First-principles data

Crystal; Space group; System; Theory; Remark; Result; experimental value
wurtzite zinc selenide; P63mc; -; HSE06@PBE; -; calculated band gap 2.40 eV; band gap = 2.83 eV (wurtzite)
ZnKP; P63/mmc; biaxially strained by +2% in the (0001) plane, cell otherwise fixed; PET-OMat-S+D3(BJ) (machine-learned potential); without LO-TO splitting; highest zone-center phonon frequency 293 cm-1; -
AlBN2; Imm2; uniaxially strained by -0.8% along [010]; r2SCAN+D3(BJ); -; volume 9.4 Å³/atom; -
NbTi5C3N3; P3m1; uniaxially strained by -2% along [1-100]; DFT-PBE; -; mean transverse strain 0.455 %; -
Ga3N2P; P63mc; under 3 GPa; DFT-r2SCAN; -; calculated band gap 0.00 eV; -
HgSiCSe; -; atomically thin sheet; DFT-PBE; without LO-TO splitting; highest zone-center phonon frequency 753 cm-1; -
Nb2Se3Te; P-6m2; P3m1 ordering, 15% unlike pairs; DFT-PBEsol; doubtful: it includes the strain energy of another functional's geometry; formation energy -0.77 eV/atom; -
WRuO5; I4mm; -; DFT-HSE06; -; net magnetic moment 0.29 μB/atom; -